Simulation summary

Within DFT-HSE06, rhombohedral GaLuRb2Br6 (R-3) is found to have a calculated band-gap energy of 4.35 eV. trigonal La2SSeH2 (P-3m1) was studied in DFT (LDA), where its calculated band-gap energy equals 1.87 eV. Within DFT (LDA), orthorhombic ordered Ga0.2Al0.8N (Immm) (under 6 GPa pressure) is found to have a calculated band-gap energy of 3.06 eV. tetragonal CuHfSc4 (P4/mmm) (constrained to the Sc4HfAg lattice) was studied in DFT (LDA), where its calculated band-gap energy equals 0.00 eV. orthorhombic ZnSnBaSb2 (Cmc21) (under 3 GPa pressure) was studied in BEEF-vdW, where its calculated band-gap energy equals 0.00 eV. tetragonal Pd2Ge (I4/mmm) was studied in DFT-HSE06, where its calculated band-gap energy equals 0.00 eV. Within revTPSS, tetragonal InCuSc2 (P4/mmm) (under 1 GPa pressure) is found to have a calculated band-gap energy of 0.00 eV. Within B1WC, cubic Ta2NaKO6 (Fm-3m) (-1.5% (001) biaxial strain) is found to have a calculated band-gap energy of 3.52 eV. cubic InOs2Ta (Fm-3m) was studied in r2SCAN+rVV10, where its calculated band-gap energy equals 0.00 eV. orthorhombic Pt3Rh (Pmmm) was studied in HSE12s, where its calculated band-gap energy equals 0.00 eV. Within DFT-HSE06, tetragonal Al3AsSb2 (I-4m2) (uniaxial strain ε = -3% along [001]) is found to have a calculated band-gap energy of 1.51 eV. tetragonal CdCaF4 (P4/mmm) was studied in BEEF-vdW, where its calculated band-gap energy equals 4.18 eV.